First-principles data

Q: What does r2SCAN give for the L12 Ni₃Pt(110) surface (Pm-3m, No. 221)?
A: The electron work function is 4.6 eV.

Task: estimate the r2SCAN result for the Ga₂Zr₅N₃(01-18) surface (R-3m, No. 166).
Answer: electron work function 3.2 eV

Q: What does r2SCAN give for the ScHf₄TaGe₄(100) surface (P4/m, No. 83)?
A: The electron work function is 3.5 eV.

Task: estimate the r2SCAN result for the TiBe(111) surface (Pm-3m, No. 221).
Answer: electron work function 3.9 eV